{"formula": "bare TiN(100) versus amorphous SiO2 with 4.1 OH per nm²", "case": "initial uptake of MoCl5 after the inhibitor hexafluoroacetylacetone (enol) (100 Pa; a layer with a one-molecule gap in each cell wherever it stays), precursor supplied at 10 Pa", "xc": "transition-state theory on optB88-vdW//r2SCAN+rVV10 (no better than guessing on published processes)", "remark": "r2SCAN+rVV10 missed its lab check on sticking probabilities; first steps on ideal surfaces, not a film's selectivity; one patch of a glass that a learned potential made; the slab has a lower form; this approach missed its lab check on selectivity; uptake on SiO2 may be too low; uptake on TiN(100) may be too high", "lg of the uptake rate on TiN(100) relative to that on SiO2, at 250 °C": 0.0, "lg of the uptake rate on TiN(100) relative to that on SiO2, at 400 °C": 0.4, "lg of the uptake rate on TiN(100) relative to that on SiO2, at 550 °C": 1.0}